InOY3 (space group Pm-3m, #221) / DFT-PBEsol (remark: without LO-TO splitting) / maximum zone-center phonon frequency (no LO-TO splitting): 407 cm⁻¹
GaIrPdZn (space group F-43m, #216) / DFT-HSE06 (remark: doubtful: it includes the strain energy of another functional's geometry) / ΔHf: -0.60 eV/atom
Al4As2GeSe (space group I-42m, #121) / MACE-MPA-0+D3(BJ) (machine-learned potential) / elastic stiffness coefficient c44: 39.80 GPa / highest Γ-point phonon frequency of the simulation cell: 367.1 cm⁻¹ / Hill-averaged Poisson ratio: 0.330 / vL (polycrystal): 5.767 km s⁻¹ / polycrystalline transverse sound velocity: 2.907 km s⁻¹ / Debye temperature ΘD from the average sound velocity: 341.2 K
LiS (space group P-1, #2) / DFT-r2SCAN / low-frequency dielectric constant: 8.8
AlInSe3TeZn (space group P1, #1) / PET-OMAD-S (machine-learned potential) / ΔHf: -0.59 eV/atom
V2MoO8 (space group Cmm2), -1.5% uniaxial strain along [010] / HSE12 / calculated direct gap Eg,dir: 3.125 eV
InN3Sc2 (space group I4/mmm, #139), under 10 GPa / PET-OMat-S+D3(BJ) (machine-learned potential) / average volume per atom: 11.2 Å^3/atom
Ge2MnNiY (space group F222, #22) / PBEsol+DMFT / maximum PM-phase persistent d-shell moment: 2.532 μ_B / largest instantaneous d-shell moment m_inst: 2.960 μ_B
La2SSe2 (space group Immm) / DFT-PBEsol / polycrystalline shear modulus in the Voigt-Reuss-Hill approximation: 13.51 GPa / E_VRH: 36.84 GPa / Hill-averaged Poisson ratio: 0.364 / vL (polycrystal): 3.640 km s⁻¹ / polycrystalline transverse sound velocity: 1.684 km s⁻¹
HfN4TaV2 (space group Pmm2, #25), in the unit cell of TaNbV2N4 / DFT-HSE06 / N(E) within ~0.2 eV of EF: 0.363 states/eV per atom
F6Li2Pb (space group P-31m, #162) / vdW-DF2 / average volume per atom: 12.0 Å^3/atom
FrRb2Ag3Bi2 (space group R-3m) / DFT-PBEsol / average volume per atom: 34.8 Å^3/atom